Within HSE06-D3//r²SCAN+rVV10, HCOOH on anatase TiO₂(101) fluorinated to 5.2 nm⁻² terminal F plus 5.2 nm⁻² bridging F (adsorbed without dissociation, 0.86/nm²) (remark: not checked against measurements) is found to have an adsorption energy (negative if bound) of -0.40 eV.
the gas-phase abstraction Ru(acac)3 + CH3 → Ru(CH3C(O)CHC(CH2)O)(acac)2 + CH4 (acac: acetylacetonate) was studied in transition-state theory with Eckart tunneling on PW6B95-D3(BJ)//ωB97X-D3(BJ) (remark: not checked against measurements), where its log10 of the rate constant in cm³ molecule⁻¹ s⁻¹ (100 °C, high-pressure limit) equals -16.7, its log10 of the rate constant in cm³ molecule⁻¹ s⁻¹ (200 °C, high-pressure limit) equals -16.2, its log10 of the rate constant in cm³ molecule⁻¹ s⁻¹ (300 °C, high-pressure limit) equals -15.7 and its log10 of the rate constant in cm³ molecule⁻¹ s⁻¹ (400 °C, high-pressure limit) equals -15.4.
Within HSE06, a hydrogen dopant on an arsenic site (HAs) in Al₄Sb₃As (#215) (ordered alloy) is found to have a distance from the H atom to its nearest neighbour, Al (charge +2) of 1.63 Å, a displacement of the H atom from the lattice site (charge +2) of 0.88 Å, a distance from the H atom to its nearest neighbour, Al (charge -2) of 1.64 Å and a displacement of the H atom from the lattice site (charge -2) of 1.22 Å.
A mercury dopant on a magnesium site (HgMg) in MgO (#225) (charge +2, spin 1, about Oh symmetry, nucleus: Mg with 6 O at 2.03 to 2.13 Å, 4.29 Å from the atom with the most spin, mean of 6 alike) was studied in PBEsol on HSE06 geometries (remark: the isotropic part lacks core polarization), where its isotropic ²⁵Mg hyperfine coupling a equals -0.23 MHz and its axial ²⁵Mg hyperfine coupling b (A∥ = a + 2b) equals -0.23 MHz.